Computed values

Calculations on gas-phase fragmentation of the TaHCl3⁻ anion to TaHCl2⁻ and atomic chlorine with ωB97M-V//ωB97X-D3(BJ) (remark: not checked against measurements; a ground state's spin is unsure) yield a ΔE_diss(0 K) of 5.23 eV. Calculations on the gas-phase dissociation RhCp(chd)⁻ (rearranged) → Rh(chd)⁻ + Cp (chd: 1,3-cyclohexadiene) with ωB97M-V//ωB97X-D3(BJ) (remark: not checked against measurements; the ion is at best metastable) yield a ΔE_diss(0 K) of 3.88 eV. Calculations on the gas-phase dissociation Al(tBu)⁺ → Al⁺ + tBu with ωB97M-V//ωB97X-D3(BJ) (remark: not checked against measurements) yield a ΔE_diss(0 K) of 1.26 eV. With ωB97M-V//ωB97X-D3(BJ), we obtain for the gas-phase dissociation PtCl(CO)2⁻ → Pt(CO)2 + Cl⁻ (remark: not checked against measurements) a ΔE_diss(0 K) of 1.54 eV. With ωB97M-V//ωB97X-D3(BJ), we obtain for the gas-phase dissociation WF5(OiPr)⁺ → WF4(OiPr)⁺ + F (remark: not checked against measurements; the ion is at best metastable) a ΔE_diss(0 K) of 1.97 eV. With ωB97M-V//ωB97X-D3(BJ), we obtain for the gas-phase dissociation Ti(OMe)⁺ → Ti⁺ + OCH3 (remark: not checked against measurements; unsure, as CCSD(T) disagrees) a ΔE_diss(0 K) of 4.35 eV. With ωB97M-V//ωB97X-D3(BJ), we obtain for the gas-phase dissociation AlCl(NMe2)⁺ → Al(NMe2)⁺ + Cl (remark: not checked against measurements) a ΔE_diss(0 K) of 3.91 eV. Calculations on the gas-phase dissociation SiH3(CH2tBu)⁺ → SiH2(CH2tBu) + H⁺ with ωB97M-V//ωB97X-D3(BJ) (remark: not checked against measurements) yield a ΔE_diss(0 K) of 7.96 eV.